Compound	Space group	System	Theory	Remark	Result
β-phase Si3N4 (0001) surface functionalized with NH2 at 6.0 groups/nm² and NH at 6.0 groups/nm²	-	etch step (*N)2(*NH)GeF + HF(g) + H2O(g) → (*N)2GeF2···*NH2 + H2O(g) (HF adding across the Ge-N back bond (to *NH), with H2O as the proton's relay; Ge in place of the reacting Si atom), cell area 1.50 nm²	HSE06-D3(BJ)//r2SCAN+rVV10 with a CCSD(T) cluster correction	not checked against measurements; a proton is already shared or passed in the adsorbed state	co-adsorption energy of both molecules before reaction (negative if bound) -1.04 eV
ordered In0.25Al0.75As	P-43m, #215	O at the As position (O_As), ordered alloy	DD-RSH-CAM	-	distance from the O atom to its nearest neighbour, Al (charge +1) 1.83 Å; displacement of the O atom from the lattice site (charge +1) 0.64 Å; distance from the O atom to its nearest neighbour, Al (charge -1) 1.75 Å; displacement of the O atom from the lattice site (charge -1) 1.06 Å